Calculated properties

According to TM, HfZr2Co3Ni3Ga3 [Imm2] (remark: doubtful: it includes the strain energy of another functional's geometry) has a formation energy referenced to the F-43m phases of HfCoNiGa and ZrCoNiGa of -5.979 meV/atom.